## Sc$_4$CdPb (space group P$\bar{6}$m2)
DFT-PBE results
density of states within about 0.2 eV of the Fermi level: 1.368 states/eV per atom

## A15 Cr$_3$Si, As atom occupying a Si lattice site, with 25% arsenic
DFT-PBE results
density of states within about 0.4 eV of the Fermi level: 0.749 states/eV per atom

## MnP-type PdGe (space group Pnma)
PET-OMAD-S (machine-learned potential) results
formation energy: -0.5 eV/atom

## Co$_2$ZrSi$_2$ (space group I4/mmm), (100) slab, 5.6 Å thick film
PW91 results
remark: doubtful: it includes the strain energy of another functional's geometry
surface energy: 2.5 J/m2